Compound	System	Method	Remark	Result
amorphous In-Zn-O with In:Zn = 2:1	In atom (bonded to 4 O at 2.07 to 2.14 Å), pristine structure from quench run 6	r2SCAN	such values missed their lab check, which had only other elements; a learned potential made the glass	¹¹⁵In quadrupolar coupling constant C_Q 172 MHz; quadrupolar asymmetry 0.81
amorphous In-Zn-O with In:Zn = 5:1	In atom (neighbours O at 2.11, 2.12, 2.17, 2.24 and 2.39 Å; H at 1.81 Å; nearest metal In at 3.29 Å; 1.81 Å from the defect) at interstitial H (charge -1; as H on metal; nearest metals In at 1.8 Å, In at 2.1 Å, In at 2.8 Å, In at 3.1 Å and In at 3.2 Å)	r2SCAN	such values missed their lab check, which had only other elements; a learned potential made the glass; usually not the lowest form at this charge	¹¹⁵In quadrupolar coupling constant C_Q 159 MHz; quadrupolar asymmetry 0.24
amorphous In-Ga-Zn oxide (In:Ga:Zn = 3:1:1)	In atom (bonded to 4 O; to 5 O without the defect; 2.72 Å from the defect) at an O vacancy (charge +2; the missing O was bonded to 4 In; nearest metals In at 2.2 Å, In at 2.5 Å, In at 2.6 Å, In at 2.7 Å and In at 3.1 Å)	HSE06 on r2SCAN geometries	such values missed their lab check, which had only other elements; a learned potential made the glass	¹¹⁵In quadrupolar coupling constant C_Q -210 MHz
amorphous In-Zn-O with In:Zn = 1:2	In atom (bonded to 6 O; 3.88 Å from the defect) at an O vacancy holding one H (charge -1; as H on metal; the missing O was bonded to 3 In and 2 Zn; nearest metals In at 1.8 Å, Zn at 2.1 Å, In at 2.3 Å, In at 2.8 Å and Zn at 2.9 Å)	HSE06 on r2SCAN geometries	such values missed their lab check, which had only other elements; a learned potential made the glass; it may ionize in a larger cell; metals trap two of the electrons, and in HSE06 such forms are almost never as stable as charge +1	¹¹⁵In quadrupolar coupling constant C_Q -184 MHz
a-InGaZnO (In:Ga:Zn = 2:3:1)	In atom (with a share of the trapped electrons; neighbours O at 2.11, 2.17 and 2.20 Å; nearest metal In at 2.98 Å; 2.42 Å from the defect) at interstitial H (charge -1; as a hydroxyl; nearest metals Zn at 2.2 Å, In at 2.4 Å, In at 2.6 Å, In at 2.8 Å and Ga at 3.3 Å)	HSE06 on r2SCAN geometries	such values missed their lab check, which had only other elements; a learned potential made the glass; metals trap two of the electrons, and in HSE06 such forms are almost never as stable as charge +1	¹¹⁵In quadrupolar coupling constant C_Q -368 MHz; quadrupolar asymmetry 0.27
amorphous In-Zn-O with In:Zn = 1:5	In atom (bonded to 5 O at 2.02 to 2.26 Å), pristine structure from quench run 6	r2SCAN	such values missed their lab check, which had only other elements; a learned potential made the glass	¹¹⁵In quadrupolar coupling constant C_Q -284 MHz; quadrupolar asymmetry 0.36
a-InGaZnO (In:Ga:Zn = 10:1:1)	In atom (bonded to 6 O at 2.10 to 2.32 Å), pristine structure from quench run 6	HSE06 on r2SCAN geometries	such values missed their lab check, which had only other elements; a learned potential made the glass	¹¹⁵In quadrupolar coupling constant C_Q 223 MHz
amorphous In-Ga-O with In:Ga = 3:1	In atom (bonded to 5 O; to 6 O without the defect; 2.77 Å from the defect) at an O vacancy holding one H (charge +1; as H on metal; the missing O was bonded to 4 In; nearest metals In at 1.9 Å, In at 2.3 Å, In at 2.6 Å, In at 2.8 Å and In at 3.3 Å)	LAK on r2SCAN geometries	such values missed their lab check, which had only other elements; a learned potential made the glass	¹¹⁵In quadrupolar coupling constant C_Q -374 MHz
amorphous In-Ga-Zn oxide (In:Ga:Zn = 2:1:2)	In atom (bonded to 5 O; 3.76 Å from the defect) at an O vacancy holding one H (charge -1; as H on metal; the missing O was bonded to 3 In and 1 Ga; nearest metals Ga at 1.8 Å, In at 2.2 Å, In at 2.4 Å, In at 2.5 Å and Ga at 3.4 Å)	r2SCAN	such values missed their lab check, which had only other elements; a learned potential made the glass; it may ionize in a larger cell; metals trap two of the electrons, and in HSE06 such forms are almost never as stable as charge +1	¹¹⁵In quadrupolar coupling constant C_Q -200 MHz; quadrupolar asymmetry 0.81
a-InGaZnO (In:Ga:Zn = 3:2:1)	In atom (bonded to 5 O; to 6 O without the defect; 2.97 Å from the defect) at an O vacancy with two H 2.1 and 4.1 Å away (charge +2; as one H on metal and a hydroxyl; the missing O was bonded to 1 In and 2 Ga; the metals nearest to the vacant site are Ga at 2.4 Å, In at 2.5 Å, Ga at 2.6 Å, In at 3.2 Å and In at 3.3 Å)	r2SCAN	such values missed their lab check, which had only other elements; a learned potential made the glass	¹¹⁵In quadrupolar coupling constant C_Q 181 MHz; quadrupolar asymmetry 0.45
amorphous In-Ga-Zn oxide (In:Ga:Zn = 5:1:6)	In atom (bonded to 6 O; 3.49 Å from the defect) at an O vacancy with one H 2.0 Å away (charge -1; as H on metal; the missing O was bonded to 1 In, 1 Ga and 1 Zn; the metals nearest to the vacant site are Zn at 1.6 Å, Ga at 1.7 Å, In at 2.3 Å, Zn at 3.4 Å and In at 3.4 Å)	LAK on r2SCAN geometries	such values missed their lab check, which had only other elements; a learned potential made the glass; it may ionize in a larger cell; metals trap two of the electrons, and in HSE06 such forms are almost never as stable as charge +1	¹¹⁵In quadrupolar coupling constant C_Q 235 MHz
a-InGaZnO (In:Ga:Zn = 4:1:1)	In atom (bonded to 5 O at 2.08 to 2.37 Å), pristine structure from quench run 6	r2SCAN	such values missed their lab check, which had only other elements; a learned potential made the glass	¹¹⁵In quadrupolar coupling constant C_Q -276 MHz; quadrupolar asymmetry 0.48
amorphous In-Ga-O with In:Ga = 1:5	In atom (with a share of the trapped electrons; neighbours O at 2.18, 2.19, 2.19, 2.21 and 2.53 Å; nearest metal In at 2.86 Å; 3.7 Å from the defect) at interstitial H (charge -1; as a hydroxyl; nearest metals Ga at 2.5 Å, Ga at 2.6 Å, Ga at 2.8 Å, Ga at 3.0 Å and Ga at 3.2 Å)	LAK on r2SCAN geometries	such values missed their lab check, which had only other elements; a learned potential made the glass; metals trap two of the electrons, and in HSE06 such forms are almost never as stable as charge +1; includes a lasting rearrangement of the glass	¹¹⁵In quadrupolar coupling constant C_Q 189 MHz; quadrupolar asymmetry 0.54
amorphous In-Ga-O with In:Ga = 1:1	In atom (bonded to 7 O; to 6 O without the defect; 3.56 Å from the defect) at an O vacancy with one H 3.2 Å away (charge -1; as H on metal; the missing O was bonded to 3 In and 1 Ga; the metals nearest to the vacant site are Ga at 1.7 Å, In at 1.8 Å, In at 2.5 Å, Ga at 3.6 Å and Ga at 3.7 Å)	HSE06 on r2SCAN geometries	such values missed their lab check, which had only other elements; a learned potential made the glass; metals trap two of the electrons, and in HSE06 such forms are almost never as stable as charge +1	¹¹⁵In quadrupolar coupling constant C_Q 231 MHz
a-InGaZnO4 at a low density of 4.75 g/cm³	In atom (bonded to 5 O; 3.72 Å from the defect) at an O vacancy holding two H (charge 0; as two H on metals; the missing O was bonded to 2 In, 1 Ga and 1 Zn; nearest metals In at 2.0 Å, Ga at 2.3 Å, Zn at 2.6 Å, In at 2.6 Å and Zn at 3.5 Å)	LAK on r2SCAN geometries	such values missed their lab check, which had only other elements; a learned potential made the glass; includes a lasting rearrangement of the glass; the sign means little, as η is near 1	¹¹⁵In quadrupolar coupling constant C_Q -173 MHz
amorphous In-Ga oxide (In:Ga = 2:1)	In atom (bonded to 6 O at 2.10 to 2.30 Å), defect-free, quenched sample 5	HSE06 on r2SCAN geometries	such values missed their lab check, which had only other elements; a learned potential made the glass	¹¹⁵In quadrupolar coupling constant C_Q -154 MHz